DFT-r2SCAN run on Si0.778Ge2.222N4 [P6_3/m], random solid solution finished: ΔEf = -0.45 eV atom⁻¹